Compound, Symmetry, Case, Method, Remark, Result
4H-SiC, -, "Cl-B pair (Cl_C–B_C), 4H polytype, charge +1, spin 1/2, on the hexagonal site of C and the quasi-cubic site of C, about Cs symmetry, nucleus: Si with 4 C at 1.88 to 1.91 Å and 1 Si at 2.61 Å, 2.61 Å from the atom with the most spin", r2SCAN on HSE06 geometries, -, ∫(ρ↑ − ρ↓) dV over the atom's Voronoi cell 0.052 electrons
vanadium on Ti's site in free-standing monolayer TiS3, -, -, dielectric-dependent range-separated hybrid r2SCAN, such values missed their lab check, E(0/-1) - E_VBM 1.52 eV; E_CBM - E(0/-1) -0.02 eV; CTL (0/-1) w.r.t. vacuum -4.50 eV
Pt(111) surface with a 1/4 ML (2×2) oxygen overlayer in fcc hollow sites, -, "O atom (in C8H10O2Ru; bonded to C; the lower in binding energy of 2 such) of the adsorbed product of the step Ru(dmbd)(CO)3 → Ru(dmbd)(CO)2* + CO* (dmbd = 2,3-dimethylbutadiene), coverage 0.94 per nm²", PBEsol ΔSCF on r2SCAN+rVV10 geometries, "its lab check passed, but had no case like this; the program warned about the relaxation's electronic state; the product may have lower forms", "O 1s BE (vs. E_F, one-point calibration to experiment) 531.09 eV"
Ir(C2H4)2Cp adsorbed on Si-terminated IrSi(011) (axes b < a < c), -, -, detailed balance with unit sticking on optB88-vdW//rev-vdW-DF2, the same calculation in rev-vdW-DF2 missed its lab check on binding energies, log10(k_des/s⁻¹) at 200 °C 2.4; log10(k_des/s⁻¹) at 300 °C 5.5; log10(k_des/s⁻¹) at 400 °C 7.5
diamond cubic Si, -, "S-Bi pair (S_Si–Bi_Si), charge 0, spin 1/2, about Cs symmetry, nucleus: Si with 4 Si at 2.35 to 2.37 Å, 3.73 Å from the atom with the most spin, mean of 2 alike", HSE06 hybrid DFT, probably depends on the cell's size; the isotropic part lacks core polarization, isotropic hyperfine constant a(²⁹Si) -19.2 MHz; anisotropic HF interaction constant b for ²⁹Si (defined by A∥ = a + 2b) -0.94 MHz
amorphous InGaZnO4 cooled from the melt at 270 K/ps, -, "random O atom, defect-free", r2SCAN with half a core hole, such values missed their lab check; a learned potential made the glass, "photon energy at which the O K-edge absorption cross-section rises to 0.25 Mb (mean of the 7 sites where the absorber is bonded to 1 In, 1 Ga and 2 Zn, 1 eV broadening, calibrated on the experimental ZnO peak) 532.22 eV; O K-edge absorption onset averaged over the 5 sites bonded to 1 In and 3 Zn (0.25 Mb threshold, 1 eV broadening, calibrated to the measured ZnO peak) 531.67 eV; 64-site mean of the normalised first moment M_1/M_0 of the O K-edge XAS (528–548 eV integration window, 1 eV broadening, calibrated against the measured ZnO peak) 538.76 eV; O K-edge XANES centroid energy (min. of 64 sites, range 528–548 eV, broadening 1 eV, calibrated to the expt. ZnO peak) 537.98 eV; O K-edge absorption centroid (528–548 eV, 1 eV broadening, calibrated to the measured ZnO peak, maximum over 64 sites) 539.34 eV"
"aqueous reaction Si(OH)F2-NHSiH3 + HF + HCl (Si–N cleavage, silicon nitride cluster model)", -, "3 further explicit waters, etchant at 1 mol/L, its parts already together, associative path", r2SCAN-D4/SMD//B3LYP-D4, this method missed its lab check, Gibbs energy change ΔG for forming the prereaction complex from the separated reactants at 25 °C 15.7 kJ/mol; activation free energy ΔG‡ from the isolated reactants to TS1 at 25 °C (H transfer with formation of the Si-F bond) 41.0 kJ/mol; G(adduct intermediate) − G(separated reactants) at 25 °C -23.0 kJ/mol; Gibbs free energy of the product complex relative to the separated reactants at 25 °C -52.6 kJ/mol
amorphous In-Ga-O with In:Ga = 2:1, -, "O atom (bonded to 2 In and 1 Ga; 2.48 Å from the defect) at an O vacancy (charge +2; the missing O was bonded to 4 In; nearest metals In at 2.3 Å, In at 2.3 Å, In at 2.5 Å, In at 2.7 Å and Ga at 3.8 Å)", r2SCAN meta-GGA, "not checked against measurements; a learned potential made the glass; without the cell's charged background, about 0.2 eV higher per unit of positive charge; with the core hole its sign may differ", initial-state O 1s binding energy relative to the average for oxygen in the defect-free film 0.33 eV; defect-induced initial-state shift in the O 1s binding energy of the same atom 0.49 eV
intermediate of the gas-phase protolysis Ru(CH3)Cp(CO)2 + CH3CH2OH → Ru(CH3CH2O)Cp(CO)2 + CH4, -, "singlet, in which the incoming O or N is bound to a CO's carbon, off the path", PBE0-D3(BJ)//ωB97X-D3(BJ), not checked against measurements, H − H(separated reactants) at 298 K 43.9 kJ/mol
"ruthenium(0001) carrying a quarter monolayer of oxygen in hcp hollows, (2×2)", -, "band of the antisymmetric deformation of CH3 bonded to N (mixed with the umbrella of CH3 bonded to N; the 3rd highest in wavenumber of 3 such; one mode per cell) at the reacting site after the step SiMe3(NMe2) → SiMe3* + NMe2*, 1.0 nm² cell", r2SCAN+rVV10, the product may have lower forms, assigned motion's contribution to the vibrational band 76 %
diffusion of the interstitial O along the coincidence interface of tetragonal MoSi2(110) with two sheets of graphene, -, "matched at 4:13 surface cells, rotated by 13.9°, graphene strained by 2.1% and 1.8%", rev-vdW-DF2, the same calculation in r2SCAN missed its lab check; an idealized interface, energy of the defect at the boundary minus that of the same defect in bulk MoSi2 -3.86 eV
the transition state of the gas-phase reaction MoCp2 + Si(OH)(NH2)3 → MoH(OSi(NH2)3)Cp2, -, singlet path; second reactant: a molecular model of a silanol on nitride; surface modeled: silicon nitride, ωB97X-D3(BJ), -, modulus of the imaginary frequency ω‡ 1332 cm-1; net Hirshfeld charge on the first reactant moiety 0.14 e
"O3 on α-Al2O3(0001) chlorinated to 5.1 terminal Cl per nm², with 5.1 bridging OH per nm²", -, "coverage 0.73 per nm², intact", RPBE-D3//r2SCAN+rVV10, not checked against measurements, "energy of adsorption, negative when adsorption is favorable -0.20 eV"
fluorinated m-HfO2(-111) (18.3 F/nm²), -, "one impact of a neutral 25 eV Ar atom, incident at 75° from the normal, on a line that passes 0.66 Å from F 1.8 Å above the top and 1.29 Å from F 1.0 Å above the top, slab at 0 K", RPBE on r2SCAN geometries, "not checked against measurements; one trajectory, not a mean; too near zero to tell its sign", E(relaxed slab) + E(departed species at rest) − E(initial slab) − E(free projectile) -0.14 eV
the first intermediate in the aqueous cleavage of the B-O bond of BF2-OSi(OH)3 (a cluster model of borosilicate glass) by HF with H3PO4, -, "3 further explicit waters, etchant at 1 mol/L, its parts already together, associative path; at this point: adduct", B3LYP-D4/C-PCM, -, distance between the central B and the leaving O 1.461 Å
"β-Si3N4 (0001) with 6.0 NH2 and 6.0 NH per square nanometre, in which 6.0 NH2 per square nanometre have been exchanged for Cl", -, "one impact of a neutral 50 eV Ar atom, incident along the normal, on a line that passes 0.08 Å from H 0.7 Å above the top and 0.49 Å from N 0.1 Å below the top, slab at 0 K, depths below the host's highest atom, negative above it", r2SCAN molecular dynamics, "one trajectory, not a mean", projectile depth at 0.8 fs -4.60 Å; projectile depth at 5 fs -3.95 Å; projectile depth at 9.2 fs -3.30 Å; projectile depth at 13.4 fs -2.66 Å; projectile depth at 17.6 fs -2.02 Å; projectile depth at 22.1 fs -1.40 Å
cubic BAs, F-43m, Ar interstitial defect, HSE06 hybrid DFT, the carriers may be the host's own; a lower state may be missing; not converged with the cell's size; this method missed its lab check on levels, ZPL position for electron capture by a center of charge +1 1.15 eV
V2AlC, P63/mmc, "B trapped at a vacancy of C, B next to 6 V", r2SCAN meta-GGA, -, minimum B-V distance 2.05 Å; d(B–V_C) with the vacancy at the nearest ideal C site 0.00 Å
Nb2N, P-31m, Mg hopping between interstitial positions, optB86b-vdW on r2SCAN geometries, not checked against measurements, "migration energy in the (001) plane 1.19 eV; barrier to long-range 3D migration 1.45 eV; transition-state solution energy of Mg, highest saddle, vs. elemental bulk Mg 7.76 eV"
amorphous Ga-Zn-O with Ga:Zn = 1:5, -, "O atom (bonded to 4 Zn; 2.94 Å from the defect) at an O vacancy holding one H (charge +1; as H on metal; the missing O was bonded to 1 Ga and 2 Zn; nearest metals Zn at 1.7 Å, Zn at 1.8 Å, Ga at 2.9 Å, Zn at 3.0 Å and Zn at 3.5 Å)", LAK on r2SCAN geometries, such values missed their lab check; a learned potential made the glass, ¹⁷O quadrupole coupling C_Q (eQV_zz/h) -1.59 MHz
Co, Fm-3m, "atomic carbon adsorbed on the (111) surface, unreconstructed, with the B step (close-packed, with a triangular microfacet), on the vicinal (332) surface with terraces 11.3 Å wide, one C per 7.3 Å of step, with C at the step, bonded to 1 Co of the terrace, 1 Co of the step's edge and 2 Co of the step's foot", RPBE on rescaled PBEsol geometries, "not checked against measurements; a single point with large forces left, so relaxing it would change the energy", E − E(most stable terrace site) -0.38 eV
cubic SrTiO3 (Pm-3m) with F on 2.08% of the O sites (1.0×10²¹ cm⁻³), -, "periodic array of neutral dopants, at the undoped r2SCAN lattice, no spin-orbit coupling", r2SCAN meta-GGA, the same calculation in HSE06 missed its lab check; forms that distort the whole host were lower, "theoretical band-gap change ΔE_g for jellium electron doping of the pure host to the same carrier concentration 0.088 eV; electron optical effective mass (undoped host, same electron concentration, jellium background) 0.740 mₑ; unscreened plasma energy ħω_p of the undoped host at the same electron density in jellium 1.40 eV"
orthorhombic-phase (100) HfO2 on top of a-SiO2, -, Hf atom (bonded to 1 H at 1.95 Å and 7 O at 2.02 to 2.35 Å; bonded to the added H; 1.0 Å into the orthorhombic HfO2 from the interface) at interstitial H (charge -1; 1.1 Å into the orthorhombic HfO2 from the interface) in a stack, PBEsol ΔSCF on HSE06 geometries, atoms' shifts narrowly missed their lab check; one small model of the interface; the frozen core made Hf's shifts 21% too large in test molecules, "Hf 4f core-level binding-energy shift relative to the mean line inside the defect-free orthorhombic HfO2 -0.53 eV; initial-state part of the Hf 4f CLS referenced to the defect-free o-HfO2 mean line -0.55 eV; Hf 4f core-level shift due to final-state effects, taking as reference the mean line inside the defect-free orthorhombic HfO2 film 0.02 eV"
a shorted capacitor of polar (Pca21) HfO2 (001) between N-ended NbN(111) electrodes, -, "8 cation planes thick, rock-salt NbN strained to fit the film, abrupt single-domain model, polarization counted from cubic fluorite", PBEsol with a finer k-mesh on r2SCAN+rVV10 geometries, the same calculation in r2SCAN+rVV10 missed its lab check; an electrode reconstructed; includes any change in the interface's bonding, Δφ_Bn on switching P from pointing toward the electrode to pointing away from it -1.35 eV
Ta at the fcc Cu Σ7(111) twist grain boundary, -, one solute atom per 1.16 nm², DFT (PBEsol), only its sign in r2SCAN was checked against measurements, "change in Griffith work of interfacial separation per solute atom (Rice-Wang, negative if embrittling), solute kept at the site where cleavage finds it 0.71 eV"
4H-SiC (P63mc) with In on 2.08% of the Si sites (1.0×10²¹ cm⁻³), -, "periodic array of neutral dopants, site beside 4 C (hexagonal), at the undoped r2SCAN lattice, site symmetry 3m, no spin-orbit coupling", HSE06 on r2SCAN geometries, "not checked against measurements; another form is close in energy, and other methods may prefer it; unreliable, as the coarse k-mesh may polarize the carriers falsely; its carriers are neither clearly free nor bound", spin splitting at the bottom of the conduction band (E_minority − E_majority) 0.006 eV
reaction Hf(MeCp)(NH3)* → Hf(MeCp)(NH2)* + H* on Hf/N-terminated HfN(100), -, -, optB88-vdW//rev-vdW-DF2, "the same calculation in rev-vdW-DF2 missed its lab check; the barrier may be too low, as DFT didn't follow the whole path", barrier height from the adsorbed reactant to the transition state 0.26 eV
amorphous Ga2O3, -, "Ga atom (bonded to 5 O; to 4 O without the defect; 3.51 Å from the defect) at an O vacancy (charge +2; the missing O was bonded to 3 Ga; nearest metals Ga at 1.9 Å, Ga at 2.4 Å, Ga at 2.7 Å, Ga at 3.0 Å and Ga at 3.2 Å)", r2SCAN meta-GGA, such values missed their lab check; a learned potential made the glass, C_Q (e²qQ/h) of ⁷¹Ga -19.2 MHz; EFG tensor asymmetry 0.84
wurtzite AlN, P63mc, "N-Ga pair (N_i–Ga_Al), charge +3", r2SCAN meta-GGA, such values missed their lab check, "ΔE_B(N 1s) w.r.t. perfect bulk (initial-state approx., 1 atom, 3.2 Å from defect center) 1.70 eV; ΔE_B(N 1s) w.r.t. perfect bulk (initial-state approx., 1 atom, 3.7 Å from defect center) 1.52 eV; ΔE_B(N 1s) w.r.t. perfect bulk (initial-state approx., 1 atom, 5.1 Å from defect center) 1.99 eV"
a-ZrSiO4, -, "one H2O molecule, at one cell's bottleneck, in a ring of 4 Zr, 2 Si and 6 O atoms, centred 2.03 Å from the nearest atom of the undisturbed glass, closest contact H to O 1.63 Å", rev-vdW-DF2 on r2SCAN+rVV10 geometries, "not checked against measurements; a learned potential made the glass; for the intact gas, which may also react with the glass; a lower path may be missing", "energy barrier for permeation from the gas phase to the highest saddle point on the most favourable path through the glass 0.97 eV; diffusion activation energy E_D (maximum along the most favourable pathway through the glass, measured from the most stable site) 2.12 eV"
h-BN, P63/mmc, "B on N's site next to Be on B's site, at the measured lattice, charge 0, spin 1/2, about Cs symmetry, nucleus: N with 3 B at 1.45 Å, 3.3 Å from the atom with the most spin", DD-PBE0 on HSE06 geometries, -, isotropic ¹⁴N hfcc 2.29 MHz; nitrogen-14 anisotropic hyperfine parameter (A∥ − a)/2 0.69 MHz; ¹⁴N NQCC -0.06 MHz; ∫(ρ↑ − ρ↓) dV over the atom's Voronoi cell 0.013 electrons
a-InGaZnO (In:Ga:Zn = 3:2:1), -, "O atom (of a hydroxyl; neighbours In at 2.26 Å (which has 6 O), In at 2.28 Å (7 O), In at 2.39 Å (6 O), In at 2.54 Å (6 O); H at 0.981 Å; 0.98 Å from the defect) at interstitial H (charge +1; as a hydroxyl; nearest metals In at 2.6 Å, In at 2.7 Å, In at 2.7 Å, Ga at 2.8 Å and In at 3.0 Å)", LAK ΔSCF on r2SCAN geometries, "a learned potential made the glass; without the cell's charged background, about 0.2 eV higher per unit of positive charge", "O 1s chemical shift in binding energy, referenced to the average of all O sites in the defect-free film 1.34 eV"